formula & space group & case & theory & remark & total magnetic moment per atom [Bohr magnetons per atom] \\
\hline
Mn3CoNi4 & Cmmm & -0.8% biaxial strain in the (001) plane & GGA-PBE & doubtful & 1.84 \\